Computed values

formula & space group & method & remark & result \\
\hline
rock-salt BaO & Fm-3m & r2SCAN & - & net moment 0.00 μB per atom \\
orthorhombic CaNi$_4$O$_6$ & Cmcm & r2SCAN & - & shear modulus 77 GPa; Young's modulus 203 GPa \\
tetragonal PrZnGa$_3$ & I4mm & r2SCAN & 4f moments left out & net moment 0.00 μB per atom \\
monoclinic Na$_4$ZnTeO$_6$ & C2 & AMSET (on r²SCAN's bands) & - & mobility of electrons in the photodiode 40.4 cm²/(V s); mobility of holes in the photodiode 0.5 cm²/(V s) \\